Calculated properties

## copper(I) tetrabromoaluminate (CuAlBr4) (space group I-4, no. 82)
AM05 results
bulk modulus B: 8 GPa

## C26H12Cl4GaSe14 (space group P21/m), on the lattice of C26H12Cl4GaS14
HSE12s results
calculated energy band gap: 0.00 eV

## Ag3TlHfS4 (space group P-43m, no. 215)
BEEF-vdW results
elastic modulus C44: 2.26 GPa
polycrystalline Poisson's ratio ν (Hill average): 0.415
polycrystalline longitudinal sound velocity: 2.561 km s⁻¹
S-wave velocity of the polycrystalline material: 0.974 km s⁻¹
θD from elastic constants: 107.2 K

## La2Zn5Al3 (space group P-4m2), at 1.5 GPa
HISS+SOC results
remark: doubtful
near-Fermi-level density of states (DOS, window half-width ≈ 0.2 eV): 0.299 states/eV per atom

## NbVO5 (space group Cc), +3% uniaxial strain along [010], other dimensions held
LAK results
hole conductivity effective mass (directional harmonic mean): 2.494 m_0

## Zr4SnSe10 (space group C2/m, no. 12)
r2SCAN+D3(BJ) results
mean atomic volume: 25.8 Å³ per atom

## Lu2ScAlO6 (space group C2/m, no. 12)
WC results
hole conductivity effective mass (directional harmonic mean): 1.188 m_0

## EuCo4As3 (space group P4/mmm, no. 123), in the EuCo4P3 lattice
MS-PBEl results
near-Fermi-level density of states (DOS, window half-width ≈ 0.2 eV): 0.489 states/eV per atom
spin polarization ratio near the Fermi energy: 15.14 %
largest local magnetic moment (spin contribution): 6.522 μB

## ordered Mg2Sn0.5Si0.5O4 (space group P3m1, no. 156), ε_[1-100] = +2%, uniaxial
GLLB-SC results
average electron effective mass: 0.54 m_0

## Nb2CoAl3 (space group R-3m)
HSE06 results
mean atomic volume: 14.6 Å³ per atom

## Fe3CoPdCu (space group P3m1, no. 156)
HISS results
calculated energy band gap: 0.00 eV

## stannic oxide (SnO2) (space group I4/m, no. 87), +2.25% [100]/[001] shear strain
HSE06@PBE results
calculated Eg^dir: 3.757 eV
lab value: unstrained SnO2 (P42/mnm): band gap 3.5 eV (approximate)